Calculated properties

amorphous In-Ga-Zn oxide (In:Ga:Zn = 10:1:1), nearest metal to an H on metal at interstitial H (charge -1) | LAK ΔSCF on r2SCAN geometries (remark: not checked against measurements; a learned potential made the glass; some sites aren't minima in HSE06; some sites include a lasting rearrangement of the glass; most sites probably have a lower form) | scatter (1σ) of the core-level In 3d binding-energy shift (over 24 sites where that is In): 0.25 eV
melt-quenched amorphous InGaZnO₄ (quench rate 3 K/ps), metal atom (of those within 4 Å) whose 1s level changes most at an O vacancy (charge +2) | HSE06 ΔSCF on r2SCAN geometries (remark: not checked against measurements; a learned potential made the glass; some sites include a lasting rearrangement of the glass) | scatter (1σ) of the core-level In 3d binding-energy shift (over 15 sites where that is In): 0.28 eV | scatter (1σ) of the core-level Zn 2p binding-energy shift (over 12 sites where that is Zn): 0.32 eV
amorphous InGaZnO_x (In/Ga/Zn molar ratio 2/1/3), nearest metal to an H on metal at an O vacancy holding two H (charge +2) | HSE06 ΔSCF on r2SCAN geometries (remark: not checked against measurements; a learned potential made the glass; some sites include a lasting rearrangement of the glass) | scatter (1σ) of the core-level In 3d binding-energy shift (over 4 sites where that is In): 0.14 eV
amorphous In-Ga-Zn oxide (In:Ga:Zn = 5:1:3), nearest metal to an H on metal at an O vacancy holding one H (charge -1; with two electrons trapped on metals) | LAK ΔSCF on r2SCAN geometries (remark: not checked against measurements; a learned potential made the glass; most sites may ionize in a larger cell; most sites are probably less stable than at charge +1) | scatter (1σ) of the core-level In 3d binding-energy shift (over 5 sites where that is In): 0.23 eV | scatter (1σ) of the core-level Zn 2p binding-energy shift (over 10 sites where that is Zn): 0.40 eV